Calculated properties

With AM05, we obtain for Ba2SrCa in F-43m a D(E) averaged from about 0.4 eV below to about 0.4 eV above E_F of 1.459 states/eV per atom.
Calculations on Nb substituting for V (site 1 of 2) in V5RuGa2 in P-4m2 (1 in 20) with DFT-PBEsol yield a D(E) averaged from about 0.4 eV below to about 0.4 eV above E_F of 1.022 states/eV per atom.
With DFT-HSE06, we obtain for Se substituting for Te (site 1 of 2) in mitrofanovite Pt3Te4 in R-3m (1 in 16) a D(E) averaged from about 0.4 eV below to about 0.4 eV above E_F of 0.272 states/eV per atom.
With DFT (LDA), we obtain for Pd_Y (8-fold site) in Mn5Si3-type Y5Si3 (5% Pd) a D(E) averaged from about 0.4 eV below to about 0.4 eV above E_F of 0.680 states/eV per atom.
Calculations on WMoRu5Ir in Amm2, orthorhombic with BEEF-vdW yield a D(E) averaged from about 0.4 eV below to about 0.4 eV above E_F of 0.886 states/eV per atom.
With r2SCAN+rVV10, we obtain for Nb5WC2N4 in Imm2, orthorhombic a D(E) averaged from about 0.4 eV below to about 0.4 eV above E_F of 0.308 states/eV per atom.
With DFT-PBEsol, we obtain for Vac_Mg⁰ in MgPtAl in Pnma, orthorhombic (24-atom cell) a D(E) averaged from about 0.4 eV below to about 0.4 eV above E_F of 0.364 states/eV per atom.
Calculations on a vanadium dopant on a niobium site (16-fold site) in Be3Nb in R-3m, rhombohedral (1 in 12) with LAK yield a D(E) averaged from about 0.4 eV below to about 0.4 eV above E_F of 0.264 states/eV per atom.